Formula, Space group, Case, Functional, IP [eV]
Al5O6(BO3), Cmc21, (010) face, r²SCAN+rVV10, 7.48
Ruddlesden-Popper K3Co2F7 (001) surface, -, -, r2SCAN, 3.37
stibnite antimony(III) sulfide (100) surface, Pnma, -, r²SCAN+rVV10, 5.70
LiBaN (100) surface, Pnma, -, r2SCAN, 1.60